crystal; space group; system; functional; result
cubic perovskite calcium hafnate; -; P = 12 GPa; HSE06@PBE; calculated VBM–CBM gap 5.7 eV
Co2PtAl2; I4/mmm; -; GGA-PBE; "density ρ 9.496 g/cm³; average nearest-neighbor distance 2.511 angstrom; lattice parameter a 2.987 angstrom; mean distance between the platinum site and the 14 closest atoms 2.790 angstrom"